First-principles data

formula	case	theory	remark	segregation energy from the Rh lattice interior, most stable bulk site as reference (negative = stable segregation) [eV]
H diffusion along the Σ9 (114)[1-10] symmetric tilt grain boundary in fcc Rh	-	r2SCAN meta-GGA	this method missed its lab check	-0.21
Si diffusion along the coincidence interface of Rh(111) with O-terminated α-quartz SiO2(0001)	matched at 13:4 surface cells, rotated by 13.9°, SiO2 strained by -1.5% and -1.5%	RPBE	the same calculation in r2SCAN missed its lab check; an idealized interface; metastable, as the host can rebuild around the defect	-3.13